LT-TiPtGe, Co at the Pt position, 1 in 8; PET-OMat-S (machine-learned potential); substitution energy: 0.72 eV
NaLiV2O6 (C2/c); SCAN (remark: doubtful: it includes the strain energy of another functional's geometry); E<sub>f</sub>: -2.59 eV atom⁻¹
Cs2PtCl3I3(11-20) surface (R3m, rhombohedral), 8.0 Å thick film; DFT-PBE; surface energy: 0.06 J m⁻²
MgCdZn2O4 (Amm2), Sn substituting for Cd, 1 in 4; MS2 (remark: doubtful: it includes the strain energy of another functional's geometry); substitution energy: -0.53 eV
Sr<sub>3</sub>Zn<sub>6</sub>Sb<sub>2</sub>As<sub>4</sub> (C2/m); PET-OMAD-S (machine-learned potential); mean atomic volume: 23.3 Å3/atom
MoSnS<sub>4</sub> (P-6m2), Bi at the Sn position, 1 in 4; DFT-PBE (remark: doubtful: it includes the strain energy of another functional's geometry); substitution energy: 1.33 eV
CoNiSi<sub>4</sub> (R-3m), (10-10) surface, 5.4 Å film; DFT-r2SCAN; workfunction: 4.88 eV
MgAl<sub>3</sub> (Cmmm), Ga at the Mg position, 1 in 8; DFT-PBE (remark: doubtful); DOS within ~0.4 eV of E<sub>F</sub>: 0.330 states/eV per atom
Lu2S3 (R-3c); DFT-r2SCAN; mean atomic volume: 23.7 Å3/atom
Fe2CoNi (Pmmm); SevenNet-0 (machine-learned potential); softest optical mode frequency at q = 0 (negative if unstable): 106.9 1/cm
Sn<sub>2</sub>GeSiO<sub>8</sub> (Cmmm), neutral Sn vacancy, 24-atom cell, from the pure elements; DFT (LDA) (remark: doubtful: it includes the strain energy of another functional's geometry); defect formation enthalpy ΔH<sub>f</sub>: 11.28 eV
RuIr (R-3m); DFT (LDA); DOS within ~0.2 eV of E<sub>F</sub>: 0.916 states/eV per atom; avg. Fermi velocity v<sub>F</sub>: 6.921 10⁵ m/s
Ge<sub>3</sub>Si<sub>3</sub>P<sub>4</sub>As<sub>2</sub> (Cm), two-dimensional structure, 2 layers; HSE06@PBE; computed energy gap: 1.60 eV
Mg<sub>2</sub>ZnSTe<sub>2</sub> (P3m1), (11-20) surface, 8.7 Å film; PBE+D3(BJ) (remark: doubtful: it includes the strain energy of another functional's geometry); surface energy: 0.38 J m⁻²
CrBr3 (R-3), sheet, 1 layer; DFT-PBEsol; magnetization M: 0.75 μB per atom
ScAl<sub>3</sub>C<sub>3</sub> (P6<sub>3</sub>/mmc); DFT-r2SCAN; unit-cell parameter a: 3.346 Å; lattice parameter c: 16.72 Å; vs measured: a = 3.355, c = 16.776 Å
Ti3Ta2Si3 (Ama2), As substituting for Si (site 3 of 3), 1 in 12; SevenNet-0 (machine-learned potential); substitution energy: -0.05 eV
In<sub>5</sub>Ga<sub>3</sub>Te<sub>8</sub> (C2); DFT-PBEsol; E<sub>f</sub>: -0.24 eV atom⁻¹
Ga<sub>3</sub>AlPAs<sub>3</sub> (Cm), (010) surface, 4.0 Å film; HSE06@PBE; computed energy gap: 2.44 eV
InAlO<sub>3</sub> (C2/m); MACE-MPA-0 (machine-learned potential); modulus of rigidity (Hill average): 64.91 GPa; isotropic Young's modulus in the Voigt–Reuss–Hill (VRH) scheme: 168.9 GPa; VRH Poisson's ratio: 0.301; longitudinal wave speed c<sub>L</sub> in a polycrystal: 6.639 km s⁻¹; S-wave velocity of the polycrystalline material: 3.542 km s⁻¹; Θ<sub>D</sub> (elastic): 512.0 K
GaAlN<sub>2</sub> (P3m1), (11-20) surface, 7.9 Å film; PET-OMat-S (machine-learned potential); surface energy: 1.96 J m⁻²
V<sub>2</sub>Fe<sub>2</sub>BiSb (P-4m2); DFT-PBEsol; Θ<sub>D</sub> (elastic): 289.9 K
TiZrCN (P4/mmm), (110) surface, 4.5 Å film; DFT-PBEsol; DOS within ~0.2 eV of E<sub>F</sub>: 0.350 states/eV per atom
CoIrSi<sub>4</sub> (P4/mmm), (101) surface, 6.4 Å film; DFT-PBE; workfunction: 5.01 eV
HfSiC<sub>2</sub> (Cmc2<sub>1</sub>), Ga at the Si position, under +1.5% of biaxial strain in the (10-10) plane (on the ordered crystal's own axes), 1 in 8; DFT-PBEsol; substitution energy: 1.65 eV
NiSi, (001) surface slab, about 11 Å thick, with Pd for the outermost Ni; DFT-PBE; workfunction: 4.66 eV
Ti<sub>2</sub>Mo<sub>2</sub>CN (I-4m2), (100) surface, 6.4 Å film; DFT-r2SCAN; surface energy: 2.05 J m⁻²
AgTlSe (Pnma), (010) surface, 9.4 Å film; HSE06@PBE; ionization energy: 5.38 eV
Cu3Ti-type Cu<sub>3</sub>Sn, (100) surface, 8.5 Å film; DFT-PBE (remark: doubtful: it includes the strain energy of another functional's geometry); surface energy: 0.76 J m⁻²
Ta2NbWAl12 (Pmmm), neutral Al vacancy (site 2 of 6), 32-atom cell, from the pure elements; PET-OMat-S (machine-learned potential); defect formation enthalpy ΔH<sub>f</sub>: 1.74 eV
PdNiGeSi (Pmn2<sub>1</sub>), (100) surface, 6.8 Å film; AM05; workfunction: 4.37 eV
SnGeSe<sub>2</sub> (P2<sub>1</sub>/m); SCAN; computed direct band gap: 0.954 eV